a-Al$_2$O$_3$/a-InGa$_3$Zn$_2$O$_8$ stack, Al atom (bonded to 4 O at 1.71 to 1.86 Å; 1.9 Å from the defect's centre; 0.4 Å into the amorphous InGa3Zn2O8 from the interface) at N on O's site with added H (charge +6; 1.6 Å into the amorphous InGa3Zn2O8 from the interface) in a stack; r²SCAN ΔSCF on HSE06 geometries (remark: atoms' shifts narrowly missed their lab check; one small model of the interface; includes a wider rearrangement of the stack; an unsure alignment; a final state kept from drawing electrons into an empty level; the frozen core made Al's shifts 12% off in test molecules; includes this model's interface dipole); Al 2p binding energy shift relative to the average inside the defect-free amorphous Al$_2$O$_3$ 1.33 eV